DFT results

| crystal | space group | case | method | remark | result |
|---|---|---|---|---|---|
| a single Mn adatom on graphene under 3% of biaxial tension | - | - | GGA-PBEsol | the same calculation in r2SCAN+rVV10 missed its lab check on barriers; a closer site of lower spin may have been missed | activation energy for adatom hopping along the easiest direction 0.124 eV |
| Ir(CH₂CHCH₂)(CO)₃* → Ir(CH₂CCH₂)(CO)₃* + H* on Ir(211) already carrying 7.7 × 10¹⁴ O adatoms/cm² | - | 1.82 nm² cell | harmonic transition-state theory on r2SCAN+rVV10//rev-vdW-DF2 | the same calculation in rev-vdW-DF2 missed its lab check on clean surfaces' barriers; the barrier may be too high, as the path starts above the reactants' lowest state; may be too fast, as any rise to the separated fragments isn't counted | log₁₀ of the reaction probability per gas-surface collision at 300 °C, without blocking by the layer 0.0 |
| migration of W atoms through the bulk ruthenium lattice | - | - | r2SCAN meta-GGA | this method missed its lab check | activation enthalpy of diffusion, including any defect formation enthalpy 5.27 eV |
| 4H-SiC | P63mc | Mg on Si's site next to interstitial C, 4H polytype, charge +1, spin 1/2, on the quasi-cubic site of Si, about Cs symmetry, nucleus: Mg with 5 C at 1.89 to 2.11 Å and 3 Si at 2.32 to 2.55 Å, part of the defect, 1.91 Å from the atom with the most spin | DD-PBE0 on HSE06 geometries | - | ²⁵Mg quadrupolar coupling constant CQ -26.0 MHz; N↑ − N↓ in the atom's Voronoi cell 0.022 electrons |
| MoC | P-6m2 | Rh migration by the vacancy mechanism, on C's site, paired with a vacancy of C | PBEsol on r2SCAN geometries | the same calculation in r2SCAN missed its lab check; an upper bound | activation energy of diffusion at a fixed vacancy concentration 1.79 eV |
| monoclinic zirconium(IV) oxide | P2₁/c, monoclinic | (Vac_O–Ga_Zr) defect complex, charge -2, spin 1/2, on the O site with 3 Zr at a mean 2.09 Å, about C1 symmetry | HSE06 hybrid DFT | - | net unpaired spin on all gallium atoms combined 0.06 electrons; net unpaired spin on all oxygen atoms combined 0.29 electrons; net unpaired spin on all zirconium atoms combined 0.65 electrons |
| single Pd atom adsorbed on Rh(110) | - | - | RPBE | the same calculation in r2SCAN+rVV10 missed its lab check on barriers | activation energy for adatom hopping along the easiest direction 0.506 eV; adatom migration barrier for hopping in the second most favourable direction 1.084 eV; energy barrier for the exchange mechanism with a surface atom 0.967 eV |
| Si2N2O | Cmc21 | Al on Si's site next to F on O's site, charge 0, atom: N with 2 Si at 1.69 Å and 1 Al at 1.79 Å, 1.8 Å from the defect | HSE06 ΔSCF on r2SCAN geometries | such values missed their lab check | N 1s core-level binding energy shift from the defect-free crystal -0.74 eV |
| MoF₅* → MoF₄* + F* on Mo(110) precovered with 10.7 NH/nm² | - | 1.12 nm² cell | harmonic transition-state theory on rev-vdW-DF2 | this method missed its lab check on clean surfaces' barriers; the barrier may be too high, as the path starts above the reactants' lowest state; the saddle has no imaginary mode on a rigid slab; the layer rearranges into a higher form than its reference, and a lower one may exist; may be too fast, as any rise to the separated fragments isn't counted | log₁₀ of the reaction probability per gas-surface collision at 300 °C, without blocking by the layer 0.0 |
| OH-terminated amorphous Al₂O₃ (7.2 OH nm⁻²) | - | O atom (bonded to C and Ti, and to Al of the surface; O-C 1.44 Å, O-Ti 1.99 Å, O-surface Al 1.89 Å) of intact adsorbed Ti(OiPr)4, coverage 0.45 per nm² | HSE06 ΔSCF on r2SCAN+rVV10 geometries | not checked against measurements; one small patch, and a learned potential made the glass; the surface is metastable, as it has a lower form; a bond of the surface opens | O 1s core-level shift (CLS) vs. O bonded to C and Ti in gas-phase Ti(OiPr)4 0.50 eV |
| cyclo[C(CH₃)(NCH₃)N(CH₃)SiH]_ads → cyclo[C(CH₃)(NCH₃)N(CH₃)Si]_ads + H_ads at the cobalt (0001) surface | - | - | harmonic transition-state theory on r2SCAN+rVV10//rev-vdW-DF2 | the same calculation in rev-vdW-DF2 missed its lab check on barriers; no saddle was found on the path | log10 of the forward rate coefficient in s⁻¹ at 200 °C 13.0; log10 of the forward rate coefficient in s⁻¹ at 300 °C 13.1; log10 of the forward rate coefficient in s⁻¹ at 400 °C 13.1; log10(k_rev/s⁻¹) at 300 °C, per site at unit coverages 10.3 |
| In-O bond breaking by HF(aq) in In₂O₃ modeled as an InCl₂(H₂O)-OIn(OH)₂(H₂O) cluster | - | 3 further explicit waters, etchant at 1 mol/L, a path on which the metal first binds the new group | ωB97M-V/SMD//B3LYP-D4 | this method missed its lab check; includes the metal's uptake of water; the metal may hold too few waters; forms with a further bridge, which can be much lower, were left out | Gibbs free energy of association of the separated reactants into the reactant complex at 25 °C -60.2 kJ mol⁻¹; Gibbs free energy change at 25 °C from the separated reactants to transition state 1 (In-F bond-forming step) -39.8 kJ mol⁻¹; ΔG of the intermediate vs. separated reactants (bond intact, new ligand other than H2O on the metal, 25 °C) -80.5 kJ mol⁻¹; free energy of the second transition state (In–O bond breaking) relative to the isolated reactants at 25 °C -43.8 kJ mol⁻¹; ΔG(separated reactants → product complex) at 25 °C -55.2 kJ mol⁻¹ |